At the r²SCAN level, a Cl_{O} center in triclinic UBa2Na2O2S4 (P-1) (substitution level 1/6) shows a total spin magnetic moment of the cell of 0.999 μB and a highest spin magnetic moment among all atomic sites of 1.199 μB.
At the r²SCAN-L level, a N_{O} center (site 2 of 2) in rhombohedral AlVSc2O6 (R3) (x_N = 4.17%) shows a total spin magnetic moment of the cell of 7 μB and a highest spin magnetic moment among all atomic sites of 1.763 μB.
According to LDA, a W_{Al} center (4-fold site) in rhombohedral tetraaluminium tricarbide (substitution level 1/28) has a total spin magnetic moment of the cell of 0.997 μB and a highest spin magnetic moment among all atomic sites of 0.414 μB.
At the PBEsol level, a Te_{Cl} center in a sheet of scandium oxide chloride (substitution level 1/8) shows a total spin magnetic moment of the cell of 1 μB and a highest spin magnetic moment among all atomic sites of 0.575 μB.
At the r²SCAN+rVV10 level, a Ge_{Ga} center in rhombohedral gallium monosulfide (R-3m) (substitution level 1/14) shows a total spin magnetic moment of the cell of 1 μB and a highest spin magnetic moment among all atomic sites of 0.168 μB.
At the PBEsol level, a Sn_{Al} center (site 1 of 5) in trigonal Al5Ga3N7P (P3m1) (substitution level 1/15) (remark: doubtful: the moment doesn't fit the electron count, so bands are partly filled on this k-mesh) shows a total spin magnetic moment of the cell of 0.554 μB and a highest spin magnetic moment among all atomic sites of 0.087 μB.
According to HISS, a Lu_{Sn} center in perovskite barium metastannate (substitution level 1/8) (remark: doubtful) has a total spin magnetic moment of the cell of 1 μB.
At the vdW-DF2 level, neutral titanium on the potassium site (site 1 of 2) in tetragonal K₂N₄TiW (I4̄) (40-atom cell) shows a total spin magnetic moment of the cell of 2.965 μB and a highest spin magnetic moment among all atomic sites of 1.642 μB.
According to PBEsol, a V_{Sc}^0 center (site 2 of 2) in monoclinic Ga3In3Sc2N8 (Cm) (32-atom supercell) (remark: doubtful: the cell, or its vacuum, may be too small for this result) has a total spin magnetic moment of the cell of 1 μB and a highest spin magnetic moment among all atomic sites of 0.523 μB.
At the MS1 level, a neutral Ca vacancy (site 2 of 2) in Ca2RuAgO6 (R3) (40-atom cell) shows a total spin magnetic moment of the cell of 2 μB and a highest spin magnetic moment among all atomic sites of 0.954 μB.
At the HSE06 level, a Te_{P} center (site 2 of 2) in tetragonal Mg2NaKP2 (P4mm) (substitution level 1/8) (remark: doubtful: the k-mesh, or the interpolation on it, may be too coarse) shows a total spin magnetic moment of the cell of 0.500 μB and a highest spin magnetic moment among all atomic sites of 0.011 μB.
At the r²SCAN level, a P_{Ge} center (site 4 of 5) in hexagonal SnGe5 (P63mc) (substitution level 1/40) (remark: doubtful: the moment doesn't fit the electron count, so bands are partly filled on this k-mesh) shows a total spin magnetic moment of the cell of 0.762 μB and a highest spin magnetic moment among all atomic sites of 0.068 μB.
According to r²SCAN+rVV10, H substituting for O in scheelite-type CaMoO4 (I41/a) (1 in 16) has a total spin magnetic moment of the cell of 1 μB and a highest spin magnetic moment among all atomic sites of 0.458 μB.
At the LDA level, an Ag_{Zn} center (site 2 of 3) in orthorhombic ordered Mg0.5Zn0.5O (Pmm2) (substitution level 1/8) shows a total spin magnetic moment of the cell of 0.998 μB and a highest spin magnetic moment among all atomic sites of 0.283 μB.
According to r²SCAN, a Te_{Al} center in 3C-aluminium nitride (substitution level 1/27) (remark: doubtful: the moment doesn't fit the electron count, so bands are partly filled on this k-mesh) has a total spin magnetic moment of the cell of 0.556 μB and a highest spin magnetic moment among all atomic sites of 0.063 μB.
At the r²SCAN+rVV10 level, a Ni_{B} center in w-boron nitride (substitution level 1/36) shows a total spin magnetic moment of the cell of 3 μB and a highest spin magnetic moment among all atomic sites of 1.595 μB.